According to DFT-r2SCAN, a (110)-oriented surface of A-site-ordered spinel Cr4InCuS8 (outermost layer S, subsurface CrS and CuInCr2S4) has an out-of-plane displacement of outer sulfur atoms (positive away from the slab centre) of 0.09 Å.
According to DFT-r2SCAN, a (101)-oriented surface of tetragonal SnZn2SiP4 (I-4) (outermost layer Zn, subsurface P, from the bulk band edges) has an ionization potential of 5.24 eV.
At the DFT-HSE06 level, the (001) surface of K2HgCl4·H2O (Pbam) (ending in K2Cl2 over HgO, from the bulk band edges) shows an E_vac − E_CBM of 2.73 eV.
According to r²SCAN with HSE06 band edges, a native Zr interstitial in tetragonal Zr3HfO8 (I-42m) (remark: further charges may be stable) has a spectral width of the emission at room temperature (h⁺ capture, initial q = +2) of 0.51 eV.
According to DFT-r2SCAN, a (101)-oriented surface of tetragonal Sn2MoNb5 (P-4m2) (outermost layer 2 Nb, subsurface 2 Nb and NbMo and, on the other side, outermost layer 2 Sn, subsurface NbMo) has a mean surface energy γ of 2.27 J/m² and a mean surface stress (f_xx + f_yy)/2 (tension positive) of 3.2 N/m.
At the r²SCAN with HSE06 band edges level, a Zr vacancy in reidite (ZrSiO4) (I4_1/a) (at the defect's most favorable μ limit) (remark: further charges may be stable) shows an E_form (E_F at midgap) of 3.89 eV.
At the DFT-r2SCAN level, a (20-1)-oriented surface of monoclinic In5Bi3S12 (C2/m) (outermost layer half a plane of In, subsurface 2 S) shows an out-of-plane displacement of outer indium atoms (positive away from the slab centre) of -0.49 Å.
According to DFT-HSE06, a N–Ge defect pair (N_O–Ge_La) in hexagonal La2O3 (remark: the host may rearrange around Ge_La–N_O(-2); some electrons of Ge_La–N_O(-4) may be the host's own) has a (2-/4-) defect level above the top of the valence band of 4.58 eV and a (2-/4-) defect level below the bottom of the conduction band of 0.73 eV.
At the DFT-HSE06 level, Ir incorporated on the Ta sublattice in B-Ta2O5 shows a (0/-) defect level above the top of the valence band of 2.14 eV, a (0/-) defect level below the bottom of the conduction band of 2.57 eV, a (-/2-) defect level above the top of the valence band of 2.63 eV and a (-/2-) defect level below the bottom of the conduction band of 2.08 eV.
According to r²SCAN on a learned potential's paths, Pt hopping between interstitial positions in hexagonal Pt2YB (P6_222) (path: the easiest) has an activation energy for migration of 0.37 eV.
According to r²SCAN+rVV10, a (001)-oriented surface of tetragonal Au2BaSe2 (I4_1/amd) (outermost layer Se, subsurface half a plane of Ba and 2 Au) has an offset of occupied surface levels above the VB edge of 0.17 eV and a scalar surface stress ½ Tr f (positive if tensile) of 0.4 N/m.
According to DFT-r2SCAN, a neutral O vacancy in monoclinic RuAlO4 (P2_1/c) (Wyckoff position 4e at (0.15, 0.2, 0.35), O-rich limit) has an E_f (unrelaxed) of 4.34 eV and a change in total magnetic moment of 1.9 μB.